Simulation summary

DFT-HSE06 run on intermetallic SrMg4 in #87 finished: calculated band gap = 0.00 eV
DFT-r2SCAN run on ordered Cd0.25Zn0.75S(100) surface in #31, 9.6 Å thick layer finished: electron affinity = 3.59 eV
DFT-r2SCAN run on TaRuRhGa in I-4m2, (100) surface, 8.2 Å film finished: density of states within about 0.2 eV of the Fermi level = 0.689 states/eV per atom
DFT-PBEsol run on Na2RhF6 in P-31m, neutral H interstitial, 27-atom cell finished: density of states within about 0.4 eV of the Fermi level = 0.550 states/eV per atom, spin polarisation near the Fermi level = -43.24 %, net spin moment of the cell = 2 μB, largest spin moment on one atom = 0.475 μB
DFT-HSE06 run on intermetallic Hf8AgAu7In8 in #115, distant dopant pair finished: calculated widest gap near the Fermi level = 0.465 eV, calculated gap between filled and empty levels = 0.465 eV, interaction energy of the pair (negative for attraction) = -0.003 eV
HSE12s run on intermetallic Mg3Ag4Al in #139, Ca-on-Mg substitution (Ca_Mg) (14-fold site), 1 of 15 replaced finished: density of states within about 0.4 eV of the Fermi level = 0.225 states/eV per atom
DFT-r2SCAN run on Zr4GaN3 in P63/mmc, neutral Zr vacancy (3-fold site), 48-atom cell finished: mean outward shift of the defect site's first shell of neighbours = 0.085 Å, largest shift of a host atom = 0.095 Å
r²SCAN+SOC run on intermetallic Ag5Al6 in #12, Ge-on-Al substitution (Ge_Al) (next to 2 Ag and 10 Al), 1 of 18 replaced finished: substitution energy = 0.56 eV
DFT (LDA) run on TiVRhGa in F-43m finished: net magnetic moment = 0.73 μB per atom
DFT-r2SCAN run on BiAlO3 (bismuth aluminum oxide) in #62, (100) surface plane, 10.8 Å thick layer finished: calculated smallest direct gap = 2.896 eV
HISS+SOC run on CuSe2Cl in #14, nanosheet, 2 monolayers finished: electron affinity = 4.87 eV
revM06 run on CuInSnSe4 (copper indium tin selenide) in #82 finished: calculated band gap = 2.97 eV [measured: CuInSnSe4 (tetragonal): band gap = 0.71 eV]
DFT-r2SCAN run on intermetallic HfTi2Ga2 in #127 finished: volume = 17.1 Å³ per atom
MN15-L run on β-cristobalite SiO2 in #122, Pd-on-Si substitution (Pd_Si), 1 of 16 replaced finished: calculated gap between filled and empty levels = 1.204 eV
r²SCAN+SOC run on Mg8LaSb6 (magnesium lanthanum antimonide) in #148 finished: calculated band gap = 0.00 eV
DFT-HSE06 run on intermetallic Pd6Au2Ag(100) surface in #12, 8.4 Å thick layer finished: calculated band gap = 0.00 eV
DFT-PBEsol run on Fr2PdBr6 (francium palladium bromide) in #225 (remark: doubtful) finished: hole mass (harmonic mean over directions) = 1.392 m_e
DFT-HSE06 run on Pd2Ge (palladium germanide) in #157, Pb-on-Ge substitution (Pb_Ge) (site 1 of 2), 1 of 9 replaced finished: density of states within about 0.4 eV of the Fermi level = 0.185 states/eV per atom
r²SCAN+rVV10 run on Si2C in #119, neutral Si-site vacancy (V_Si) (next to 4 C), 54-atom host supercell, Si-rich regime finished: formation energy = 3.27 eV
DFT-r2SCAN run on intermetallic Fe2Ir5Ni2(110) surface in #12, 10.6 Å thick layer (remark: not the ground state) finished: density of states within about 0.2 eV of the Fermi level = 1.046 states/eV per atom, spin polarisation near the Fermi level = -16.85 %, largest spin moment on one atom = 3.289 μB
DFT-r2SCAN run on K2Se5 in C2/m, neutral Se vacancy (4-fold site), 28-atom cell finished: mean outward shift of the defect site's first shell of neighbours = 0.247 Å, largest shift of a host atom = 1.550 Å
DFT-PBEsol run on intermetallic HfTa5W6 in #71 finished: volume = 16.7 Å³ per atom
DFT-PBEsol run on intermetallic CoNiCu3, thin film exposing the (11-20) face, slab thickness of about 7 Å finished: net magnetic moment = 0.38 μB per atom
DD-r²SCANH run on Sc2GaF9 in P-3m1 finished: calculated band gap = 12.83 eV